Calculated properties

clean IrO2(110), etch step CCl4(g) → CCl3 (on 1 Ir) + Cl (on 1 Ir), where the CCl3 is held only through its Cl, with no bond from its C to the surface (CCl4 breaking its C-Cl bond), surface area of 1.20 nm² per cell
functional: RPBE//r²SCAN+rVV10
remark: not checked against measurements
activation barrier (from the adsorbed state): 0.06 eV
transition-state energy (relative to the separated reactants): -0.12 eV
overall barrier (largest rise from any state to a later one): 0.06 eV

amorphous SiO2 with 4.1 × 10¹⁴ OH groups/cm², reaction O-H* + O-Mg(EtCp)* → (O)2Mg* + EtCpH (later ligand exchange; following O-H* + Mg(EtCp)2 → O-Mg(EtCp)* + EtCpH; the grafted Mg is bonded to one O and one OH of the surface), in-plane supercell area of 1.45 nm²
functional: HSE06-D3(BJ)//r²SCAN+rVV10
remark: r2SCAN+rVV10 missed its lab check on barriers; one patch of a glass that a learned potential made
activation barrier (largest rise from a minimum to a saddle): 0.69 eV
reverse barrier (from the adsorbed products): 0.54 eV
overall barrier (largest rise from any state to a later one, desorption included): 2.24 eV

Si(001)-(2×1):H, reaction GeH3SiH3(g) + H* → GeH3* + SiH4(g) (exchange with a surface group; the molecule's Ge atom gives one of its own H atoms to the leaving group, and takes the surface's) at a surface Ge atom next to Si, in-plane supercell area of 2.36 nm²
functional: HSE06-D3(BJ)//r²SCAN+rVV10
remark: not checked against measurements
activation barrier (from the adsorbed state): 1.60 eV
transition-state energy (relative to the separated reactants): 1.07 eV
reverse barrier (from the adsorbed products): 1.89 eV
overall barrier (largest rise from any state to a later one, desorption included): 1.60 eV

Si(100)-(2×1), with one H on each dimer atom, reaction Si-H* + PO(OMe)3 → Si-PO(OMe)2* + MeOH (ligand exchange on a hydrogen-ended surface), 1.18 nm² cell
functional: RPBE//r²SCAN+rVV10
remark: not checked against measurements
activation barrier (from the adsorbed state): 2.77 eV
transition-state energy (relative to the separated reactants): 3.21 eV
reverse barrier (from the adsorbed products): 2.31 eV
overall barrier (largest rise from any state to a later one, desorption included): 3.21 eV

clean (-111) facet of m-HfO2, ligand transfer O* + WOF4 → O-WOF3* + F*, which hands F to a top Hf atom (originally bonded to 6 O), surface area of 1.31 nm² per cell
functional: RPBE//r²SCAN+rVV10
remark: not checked against measurements; a higher saddle may lie on the way; the saddle covers only part of the step; the saddle may be that of another motion
activation barrier (from the adsorbed state): 0.57 eV
transition-state energy (relative to the separated reactants): -1.01 eV
reverse barrier: 0.02 eV

Ge(100)-(2×1), with one F on each dimer atom, etch step (*Ge)GeF3 + H2O(g) → *GeH + GeF3(OH)(g) (H2O breaking the last Ge-Ge back bond; once the site has reacted with 2 F2), 1.28 nm² cell
functional: RPBE//r²SCAN+rVV10
remark: r2SCAN+rVV10 missed its lab check on barriers; a barrierless path may exist; a higher saddle may lie on the way; other bonds change too; the saddle covers only a later part of the step
activation barrier (from the adsorbed state): 0.83 eV
transition-state energy (relative to the separated reactants): 0.46 eV

GaN(10-10) facet whose top Ga atoms each carry one OH and whose top N atoms each carry one H, etch step *NH + HF(g) → F (on 1 Ga) + *NH-H (HF splitting its H-F bond), simulation cell of 0.99 nm²
functional: RPBE//r²SCAN+rVV10
remark: not checked against measurements
activation barrier (from the adsorbed state): 2.03 eV
transition-state energy (relative to the separated reactants): 1.60 eV
reverse barrier: 0.24 eV

(0001) surface of α-Al2O3, hydroxylated with 15.3 bridging OH per nm², reaction O-H* + BF3 → O-BF2* + HF (first ligand exchange), in-plane supercell area of 1.37 nm²
functional: rev-vdW-DF2//r²SCAN+rVV10
remark: r2SCAN+rVV10 missed its lab check on barriers; a higher saddle may lie on the way
activation barrier (from the adsorbed state): 1.23 eV
transition-state energy (relative to the separated reactants): -0.18 eV
reverse barrier (from an intermediate): 0.94 eV
overall barrier (largest rise from any state to a later one, desorption included): 1.26 eV

β-Si3N4(0001) with 6.0 × 10^14 cm⁻² NH2 and 6.0 × 10^14 cm⁻² NH, etch step (*N)2(*NH)Si(NH2) + HF(g) + MeOH(g) → (*N)2(*NH)SiF + CH3OH(g) + NH3(g) (HF replacing NH2, with MeOH as the proton's relay), surface area of 1.50 nm² per cell
functional: HSE06-D3(BJ)//r²SCAN+rVV10
remark: r2SCAN+rVV10 missed its lab check on barriers; other bonds change too
activation barrier (from the adsorbed state): 1.27 eV

amorphous TiO2, reaction Ti-O + HCl → Ti-Cl + H-O of one molecule with one Ti-O bond, at one 1.92 Å bond picked for a low transition state, with the attacked Ti bonded to 5 O, and the leaving O to 3 Ti at angles of 101° and 131° to the bond
functional: r²SCAN on r²SCAN+rVV10 geometries
remark: barely checked against measurements; a learned potential made the glass; probably about 0.2 eV too low, to judge by coupled cluster on molecules; the search is unsure in glasses with a metal; next to no barrier is left with zero-point energy; the attacked bond doesn't fully break
activation barrier (from the molecule's lowest state beside the bond): 0.02 eV

SnO2 with an amorphous structure, reaction Sn-O + CH3OH → Sn-OCH3 + H-O of one molecule with one Sn-O bond, bond with the minimum transition-state energy among those sampled
functional: PBE0-D3(BJ) on r²SCAN+rVV10 geometries
remark: barely checked against measurements; a learned potential made the glass; probably about 0.2 eV too low, to judge by coupled cluster on molecules; the search is unsure in glasses with a metal; the molecule may have easier ways to react; the attacked bond doesn't fully break; includes the molecule's move from another atom, where it may react more easily
activation barrier (from the molecule's lowest state beside the bond): 0.77 eV

La2Si2O7 with an amorphous structure, reaction Si-O + HCl → Si-Cl + H-O of one molecule with one Si-O bond, at a 1.69 Å scissile bond chosen as representative, where the attacked silicon has 4 O ligands and the leaving oxygen binds 2 Si and 1 La at 90° and 135° to the bond
functional: r²SCAN on r²SCAN+rVV10 geometries
remark: barely checked against measurements; a learned potential made the glass; other bonds change too; probably about 0.2 eV too low, to judge by coupled cluster on molecules; the search is unsure in glasses with a metal; the highest of 3 saddles; includes the molecule's move from another atom, where it may react more easily; leaves out any barrier to the bond's final parting
activation barrier (from the molecule's lowest state beside the bond): 0.12 eV

bare WO3(001) in the monoclinic phase, reaction TiCl4 → TiCl3* + Cl* (dissociative adsorption), A = 1.08 nm² per surface cell
functional: ωB97M-V//r²SCAN+rVV10
remark: r2SCAN+rVV10 missed its lab check on barriers
activation barrier (from the adsorbed state): 0.47 eV
transition-state energy (relative to the separated reactants): -0.57 eV
reverse barrier: 0.15 eV
overall barrier (largest rise from any state to a later one): 0.47 eV

bare wurtzite ZnO(10-10), etch step CH2F2(g) → CH2F (on 1 O and 1 Zn) + F (on 1 Zn), with the surface's Zn-O formed, and Zn-O parted (CH2F2 breaking its C-F bond), 1.34 nm² cell
functional: HSE06-D3(BJ)//r²SCAN+rVV10
remark: not checked against measurements
activation barrier (from the adsorbed state): 1.66 eV
transition-state energy (relative to the separated reactants): 1.10 eV
reverse barrier: 2.58 eV

amorphous HfF4, ligand transfer F* + Zn(CH3)2 → CH3* + ZnF(CH3), which hands CH3 to a top Hf atom (originally bonded to 6 F), 1.39 nm² cell
functional: HSE06-D3(BJ)//r²SCAN+rVV10
remark: r2SCAN+rVV10 missed its lab check on barriers; one site of one small amorphous model
activation barrier (from the start of the path): 0.10 eV
transition-state energy (relative to the separated reactants): -0.45 eV
reverse barrier (from the adsorbed state): 0.18 eV
overall barrier (largest rise from any state to a later one, desorption included): 1.75 eV